DFT results

Formula & Symmetry & Method & Remark & Energy of formation [eV per atom] \\
\hline
Sn$_4$SSe$_2$Te & I$\bar{4}$m2 & r²SCAN & - & -0.33 \\
SnHgTl$_2$S$_4$ & C2 & HSE06 & - & -0.37 \\
CaMg2S3 & C2/m & HSE06 & - & -1.81 \\
AgLa$_2$LiO$_2$Te$_2$ & P$\bar{4}$m2 & r²SCAN+D4 & doubtful: it includes the strain energy of another functional's geometry & -2.37 \\